DFT results

marcasite-type OsP2 / r2SCAN meta-GGA / magnetic moment per atom 0.0 Bohr magnetons per atom